Calculated properties

With r²SCAN+rVV10, we obtain for orthorhombic FeAl$_6$(111) with a face-centered cubic Pt(111) overlayer, fit 3 a work of separation of 4.58 J/m², a shortest distance across of 2.38 Å and a contact potential of 1.50 eV.
With r²SCAN+rVV10, we obtain for hexagonal GaN(0001)A with a cubic Ar(111) overlayer, fit 2 a work of separation of 0.164 J/m², a shortest distance across of 3.03 Å and an interface dipole of -0.651 eV.
Calculations on matlockite-type NdOCl(001) with a face-centered cubic Au(100) overlayer with r²SCAN+rVV10 (remark: this method failed a lab check: work of separation) yield a work of separation of 0.430 J/m².
With r²SCAN+rVV10, we obtain for P-4m2 InGaP2(100) [zincblende (110)] on Fm-3m HfO2(110) a work of separation of 0.959 J/m², a shortest distance across of 1.81 Å and an interface dipole of 2.41 eV.
With r²SCAN+rVV10, we obtain for fcc Cu(111) with a monoclinic Ni$_3$Sn$_4$(100) overlayer, fit 4 a work of separation of 2.63 J/m², a shortest distance across of 2.28 Å and a contact potential of -0.737 eV.
Calculations on tetragonal MgF$_2$(100) with a wolframite-type ZnWO$_4$(010) overlayer with r²SCAN+rVV10 yield a work of separation of 0.441 J/m², a shortest distance across of 2.05 Å and an interface dipole of -0.682 eV.
Calculations on orthorhombic TiSi(001) with a cubic LaH$_2$(111) overlayer with r²SCAN+rVV10 yield a work of separation of 1.86 J/m², a shortest distance across of 1.83 Å and a contact potential of -1.49 eV.
With r²SCAN+rVV10, we obtain for C2/m TaSb2(10-1) on Fm-3m Ni(110) a work of separation of 2.54 J/m², a shortest distance across of 2.40 Å and a contact potential of 0.581 eV.
With r²SCAN+rVV10, we obtain for Fddd RuGa2(111) on Aea2 Si2CN4(100) a work of separation of 1.45 J/m², a shortest distance across of 1.84 Å and an interface dipole of -1.11 eV.
With r²SCAN+rVV10, we obtain for trigonal BaMg$_2$As$_2$(0001) with a B3 AlSb(111)B overlayer, fit 2 a work of separation of 1.08 J/m², a shortest distance across of 2.34 Å and an interface dipole of 0.395 eV.
With r²SCAN+rVV10, we obtain for rhombohedral RbHoS$_2$(10-14) with a monoclinic ZrS$_3$(001) overlayer a work of separation of 0.316 J/m², a shortest distance across of 3.33 Å and an interface dipole of 0.272 eV.
With r²SCAN+rVV10, we obtain for K2NiF4-type Ba$_2$ZrS$_4$(001) with a body-centered cubic Li(100) overlayer (remark: this method failed a lab check: work of separation) a work of separation of 0.842 J/m².
With r²SCAN+rVV10, we obtain for rhombohedral MgCN$_2$(01-12) with a hexagonal WB$_2$(0001) overlayer (remark: this method failed a lab check: work of separation) a work of separation of 1.66 J/m².
Calculations on orthorhombic MgTi$_2$O$_5$(001) with a TiO$_2$(101) (I4$_1$/amd) overlayer with r²SCAN+rVV10 yield a work of separation of 1.33 J/m², a shortest distance across of 1.96 Å and an interface dipole of 2.22 eV.
With r²SCAN+rVV10, we obtain for cubic PrB$_6$(111) with a cubic LaPb$_3$(111) overlayer a work of separation of 1.01 J/m², a shortest distance across of 2.63 Å and a contact potential of -0.359 eV.
With r²SCAN+rVV10, we obtain for orthorhombic ScAlN$_2$(100) [wurtzite (11-20)] with a tetragonal TaP(101) overlayer, fit 2 (remark: this method failed a lab check: work of separation) a work of separation of 2.58 J/m².